DFT results

At the rev-vdW-DF2 level, the band of the umbrella of CH3 bonded to Si (3 modes per cell) at the reacting site after the step Hf-O-H* + SiMe3(NMe2) → Hf-O-SiMe3* + HNMe2 (earlier: HfCl4 binds at O-H and loses Cl as HCl, then H2O replaces the grafted group's Cl with OH, releasing HCl (three times)) on α-cristobalite SiO2(101) with 4.9 single silanols per nm² (1.6 nm² cell) (remark: not checked against measurements; another conformer than in r2SCAN+rVV10; the product may have lower forms) shows an infrared intensity per cell for polarization perpendicular to the surface of 40 km/mol.
At the RPBE level, Mn at the coincidence-site interface joining Ir(111) to TiN(001) (one solute atom per 1.02 nm², matched at 16:11 surface cells, rotated by 4.3°, TiN strained by 3.6% and 0.3%) (remark: the same calculation in r2SCAN missed its lab check; an idealized interface, with no sites tried inside the TiN) shows a change in ideal work of separation per segregant atom, Rice-Wang thermodynamic model, segregant on the Ir fracture surface (negative if embrittling) of -0.14 eV.
According to DFT (r2SCAN), Al on C's site at the coherent twin boundary on (111) in C in Fd-3m (charge 0, with its carrier, as in a heavily doped crystal) (remark: not checked against measurements) has a segregation energy at the site closest to the fault plane (negative = bound) of -0.291 eV and a ΔE_seg (most favorable site near the fault, negative = segregation favored) of -0.366 eV.
At the optB86b-vdW on r²SCAN geometries level, bismuth diffusion via vacancies in vanadium(III) nitride (VN) in P-6m2 (on V's site, paired with a vacancy of V, rich limits set by the pure elements or spontaneous vacancies, ignoring other compounds) (remark: the same calculation in r2SCAN missed its lab check; a structure wasn't relaxed in its final electronic state; diffusion in real samples may be far faster) shows a diffusion activation energy at the equilibrium vacancy concentration under V-rich conditions of 6.64 eV and a diffusion activation energy at the equilibrium vacancy concentration under N-rich conditions of 3.90 eV.
According to r²SCAN+rVV10, the band of the Hf-Cl stretch of Cl bonded to Hf (one mode per cell) at the reacting site before the step HfCl3* → HfCl2* + Cl* (earlier: HfCl4 dissociates at its bond to Cl) on bare monoclinic HfO2(-111) (1.3 nm² cell) has an avg. bond length (stretching bonds) of 2.311 Å and an axial component of the bond's Cartesian interatomic force constant of 16.0 eV/Å².
At the optB88-vdW//rev-vdW-DF2 level, HCHO* → CH2* + O* on Ru(0001) precovered with 2.0 CH2CHCHCH2/nm² (1.02 nm² cell) (remark: the same calculation in rev-vdW-DF2 missed its lab check on clean surfaces' barriers; any barrier to entering the layer is left out) shows a transition-state energy referenced to the vapour-phase reactant of -0.56 eV.
According to DD-r²SCAN, Cr(Si) in 3C-carborundum (net spin 1 μB at charge +1 and 2 μB at charge 0) has a (+/0) thermodynamic transition level above the valence band edge of 0.21 eV and a (+/0) thermodynamic transition level below the conduction band edge of 2.39 eV. As measured, SiC (4H, P63mc) has a defect level below the conduction band of 0.18 eV (for Cr, donor) and a defect level below the conduction band of 0.74 eV (for Cr, donor, deeper level).
According to DFT (PBEsol), Zr(i) in sinoite (disilicon dinitride oxide) (in the lowest form on its migration path) (remark: not checked against measurements) has a charge-state +2 relaxation volume, Fermi level pinned to the valence band edge of -2.0 Å3 and a V_rel (q = +2, E_F = CBM) of 18.7 Å3.
At the DFT (r2SCAN) level, Mn replacing Ni at the coincidence interface between NiAl(110) and Ru(0001) (one solute atom per 0.93 nm², matched at 8:15 surface cells, rotated by 30°, Ru strained by -0.2% and -2.2%) (remark: this method missed its lab check; an idealized interface, with no sites tried inside the Ru; the conductor would break within itself first) shows a Rice-Wang change in cleavage work per impurity atom (negative when embrittling), impurity left on the NiAl side of the cleaved interface of 0.23 eV and a segregation-induced change in W_sep per unit area (solute staying on the NiAl fracture surface) of 0.04 J/m^2.
According to PBEsol with a finer k-mesh on r²SCAN+rVV10 geometries, a (100)-oriented tetragonal HfO2 film (P42/nmc) sandwiched between short-circuited nitrogen-terminated TiN(111) electrodes (8 cation planes thick, clamped to the polar phase's lattice, pseudocubic indices, fourfold axis in the plane along the polar phase's long axis, rock-salt TiN strained to fit the film, abrupt single-domain model) (remark: not checked against measurements; an electrode reconstructed; an electrode reconstructed in the reference capacitor) has an E − E_polar for the same capacitor stack of 113 meV per formula unit.
According to r²SCAN+rVV10, the etch step (*Si)2(*SiH)SiH + H2O2(g) → (*Si)(*SiH)SiH(OH) + *Si(OH) (H2O2 breaking the Si-Si back bond; biaxially strained by -2%) on Si(100)-(2×1):H with one H per dimer atom (1.14 nm² cell) (remark: not checked against measurements) has a ΔE_rxn from isolated reactants to product of -4.00 eV.
At the r²SCAN+rVV10 level, WF6 on an initially clean, non-crystalline Al2O3 surface (coverage 0.90 per nm², reacted: split into WF5 (on Al and O) and F (on Al), 1 W-F bond opened) (remark: not checked against measurements; one small patch, and a learned potential made the glass; other products may be lower) shows an energy change on reactive adsorption of the gas-phase molecule (negative if exothermic) of -3.31 eV.
According to LAK on r²SCAN geometries, a Zn atom (bonded to 5 O at 2.02 to 2.18 Å) in a-GaZnO (Ga:Zn = 1:1) (defect-free, quenched sample 8) (remark: such values missed their lab check; a learned potential made the glass) has a C_Q (e²qQ/h) of ⁶⁷Zn of 15.3 MHz.
At the ωB97X-D3(BJ) level, the TS of the protolysis Ga(C2H5)2(CH3O)(g) + CH3OH(g) → Ga(C2H5)(CH3O)2(g) + C2H6(g) (singlet path) shows an interatomic distance R(H-C) of the incipient bond of 1.43 Å and a Mayer bond order between the bond-forming H and C atoms of 0.41.
At the harmonic transition-state theory on optB88-vdW//rev-vdW-DF2 level, SiH3N(CH3)2(ads) → SiH2N(CH3)2(ads) + H(ads) on TiSi2(111) (C54 phase, Si termination, I precoverage 5.9 nm⁻²) (1.36 nm² cell) (remark: the same calculation in rev-vdW-DF2 missed its lab check on clean surfaces' barriers; an adsorbed state may be short-lived; the layer has a lower arrangement that the search missed; the saddle has no imaginary mode on a rigid slab; the surface itself rearranges; may be too fast, as any rise to the separated fragments isn't counted) shows a base-10 logarithm of the forward reaction rate constant in s⁻¹ at 200 °C of -1.3, a base-10 logarithm of the forward reaction rate constant in s⁻¹ at 300 °C of 0.6 and a base-10 logarithm of the forward reaction rate constant in s⁻¹ at 400 °C of 1.9.
According to PBEsol ΔSCF on r²SCAN+rVV10 geometries, a surface Zr atom (bonded to 7 O, and to O of the adsorbate; 1.2 Å below the adsorbate-free surface's top heavy atom) beside intact adsorbed CoCp(CO)2 on hydroxylated monoclinic ZrO2(-111), with 4.5 bridging OH per nm² (coverage 0.75 per nm²) (remark: its lab check passed, but had no case like this; its calibration, in a metal, may not carry over; less sure, as electrons probably drifted into a level that the hole pulls down; less sure for a transition metal in a compound) has an E_B(Zr 3d5/2) (adsorbate-free surface E_vac = 0, calibrated to one experimental line) of 186.24 eV.
At the LAK on r²SCAN geometries level, an In atom (bonded to 5 O; to 6 O without the defect; 3.87 Å from the defect) at interstitial H (charge +1; as a hydroxyl; nearest metals Ga at 2.4 Å, In at 2.6 Å, Ga at 2.7 Å, Ga at 3.1 Å and Ga at 3.2 Å) in amorphous In-Ga-Zn oxide (In:Ga:Zn = 3:2:1) (remark: such values missed their lab check, which had only other elements; a learned potential made the glass; includes a lasting rearrangement of the glass) shows a QCC C_Q for In-115 of -208 MHz.
According to DFT (r2SCAN), interstitial hydrogen in amorphous indium tungsten zinc oxide (In:W:Zn = 3:1:2) (155-atom sample no. 2) (remark: a learned potential made the glass; not checked against measurements; the RPA puts such levels lower in energy) has a (+1/-1) transition level below the conduction band minimum (most stable site for each charge state, hydride only for charge -1) of -0.43 eV and an energy separation E_C − E_T for the +1/-1 transition between the lowest-energy sites of the two charge states of 0.00 eV.
According to DFT (r2SCAN), Ga(N) in tantalum(III) nitride (TaN) in P-62m (remark: not checked against measurements; may not be converged with the cell's size) has a Ga impurity formation energy, referenced to bulk Ga and N2 of 7.92 eV.
At the ωB97M-V//ωB97X-D3(BJ) level, the pre-reaction complex of the gas-phase protolysis InF3 + PH3 → In(PH2)F2 + HF (singlet) (remark: not checked against measurements) shows a H(298 K) − ΣH(free reactants, 298 K) of -80.9 kJ/mol.
According to r²SCAN+rVV10, ZrCl4 adsorbed on a fluorinated MgO(111) surface with 13.1 F per nm² in bridging sites (coverage 1.09 per nm², intact) has a closest-contact distance between adsorbate Zr and surface F atoms not bonded to each other of 3.56 Å and a largest Zr-Cl bond length change upon adsorption of 0.002 Å.
According to DFT (PBEsol), Nb_3 on O-terminated TiN(111), O filling every site of the next N layer (unreacted with the surface) (remark: the same calculation in r2SCAN+rVV10 missed its lab check; rests on an intact structure that is metastable against reacting with the surface; an idealized termination) has a relative energy of the upright or heaped isomer with respect to the flat-lying isomer of 1.57 eV.
According to TASK on r²SCAN+rVV10 geometries, an orthorhombic (Pca2_1) Hf0.5Zr0.5O2(001) ferroelectric capacitor with Ta-terminated TaN(111) electrodes at zero bias (8 cation planes thick, ordered alloy, rock-salt TaN strained to fit the film, abrupt single-domain model, polarization counted from cubic fluorite, with 1/2 H added for each outermost cation at its top interface, polarized away from the top interface) (remark: not checked against measurements; an electrode reconstructed in the reference capacitor) has a Φ_n(top interface) − Φ_n(stoichiometric top interface) of -0.14 eV.
According to DFT (r2SCAN), GaSb (F-43m) with Ge on 1.56% of the Sb sites (2.7×10²⁰ cm⁻³) (periodic array of neutral dopants, at the undoped r2SCAN+rVV10 lattice, no spin-orbit coupling) (remark: not checked against measurements) has a number of mobile holes per impurity atom of 1.
At the hybrid DFT (HSE06) level, Mg(B) in h-boron nitride in P63/mmc (at the measured lattice, charge +1, spin 1, about C3v symmetry, nucleus: B with 3 N at 1.44 to 1.45 Å, 3.43 Å from the atom with the most spin, mean of 3 alike) (remark: in a test radical the isotropic part was over 25% off the all-electron value) shows a boron-11 hyperfine tensor eigenvalue closest to zero of -0.28 MHz, a boron-11 HFC principal value (second largest in magnitude) of -0.31 MHz, a largest-magnitude principal value of A(¹¹B) of 0.64 MHz and a part of the ¹¹B hyperfine constant a_iso due to core-electron spin polarization of 0.00 MHz.
According to PBEsol on r²SCAN+rVV10 geometries, the short-circuited Pt/o-Hf0.5Zr0.5O2/Pt heterostructure (polar Pca2_1 phase, all layers (111)-oriented) (6 cation planes thick, ordered alloy, fcc Pt strained to fit the film, abrupt single-domain model, polarization counted from cubic fluorite, with 1/2 O removed for each outermost cation at its top interface, at the top electrode) (remark: the same calculation in r2SCAN+rVV10 missed its lab check; an electrode reconstructed; includes any change in the interface's bonding) has an n-type SBH difference between polarization states (away from minus toward the electrode) of -0.06 eV.
At the HSE06 on r²SCAN geometries level, the Fd-3m germanium host with vanadium impurities at 3.12% occupancy of the Ge site (1.4×10²¹ cm⁻³) (periodic array of neutral dopants, at the undoped r2SCAN lattice, no spin-orbit coupling, conduction band edge taken at L) (remark: not checked against measurements; unreliable, as the coarse k-mesh may polarize the carriers falsely) shows a minority-minus-majority spin splitting of the valence band maximum (VBM) of 0.353 eV and an exchange splitting of the conduction band minimum (minority minus majority spin) of 0.044 eV.
According to transition-state theory on RPBE with PBEsol's prefactor, a single Si atom adsorbed on V(110) (remark: the same calculation in r2SCAN+rVV10 missed its lab check on barriers; the slab's magnetism may be an artefact) has a hopping rate per path in the easiest direction at 25 °C of 2.3e+08 s⁻¹, a hopping rate per path in the easiest direction at 100 °C of 1.7e+09 s⁻¹, a hopping rate per path in the easiest direction at 250 °C of 1.7e+10 s⁻¹ and a hopping rate per path in the easiest direction at 400 °C of 6.2e+10 s⁻¹.
According to r²SCAN with HSE06 band edges, Pt(In) in InAl3As4 in P-43m (an ordered alloy, in the growth that favours it most, with chemical potentials relative to the elements of -1.24 eV for Pt and -0.51 eV for In) (remark: the defect may not keep this charge in a larger cell; not checked against measurements) has a formation energy in the +3 charge state with the Fermi level at the valence band maximum of 2.60 eV.
At the ωB97X-D3(BJ) level, gaseous CrCp(CO)2(NO)⁺ (doublet, cation of: dicarbonyl(cyclopentadienyl)(nitrosyl)chromium) shows a Hirshfeld charge on Cr of 0.43 e, a Hirshfeld charge on the Cp ligand of 0.26 e, a Hirshfeld group charge per coordinated carbonyl of 0.17 e, a Hirshfeld charge on the nitrosyl ligand of -0.03 e, an integrated spin density on the Cr atom (Hirshfeld partitioning) of 1.63 and a Hirshfeld ρ_spin(Cp) of 0.01.
According to DFT (r2SCAN), an O atom (bonded to 1 In, 1 Ga and 1 Zn; 2.75 Å from the defect) at interstitial H (charge -1; as a hydroxyl; nearest metals Zn at 2.5 Å, Zn at 2.6 Å, Ga at 2.7 Å, In at 2.7 Å and In at 2.8 Å) in amorphous In-Ga-Zn-O (In:Ga:Zn = 5:1:6) (remark: such values missed their lab check; a learned potential made the glass; it may ionize in a larger cell; metals trap two of the electrons, and in HSE06 such forms are almost never as stable as charge +1; includes a lasting rearrangement of the glass) has an oxygen-17 quadrupolar coupling C_Q of 3.50 MHz and an EFG asymmetry parameter η of 0.33.
According to DFT (PBEsol), Si solute diffusion along the fcc-Rh Σ7 (321)/[-111] symmetric tilt GB (remark: the same calculation in r2SCAN missed its lab check; may depend on the cell's width) has a silicon interstitial or interstitialcy migration barrier in the [-111] direction of 2.18 eV.